We ran r2SCAN on ordered Ta0.5Nb1.5S3 (#182) and found that its ⟨V_Bader⟩(Ta) is 14.0 Å³, its ⟨V_Bader⟩(Nb) is 13.4 Å³ and its ⟨V_Bader⟩(S) is 21.5 Å³.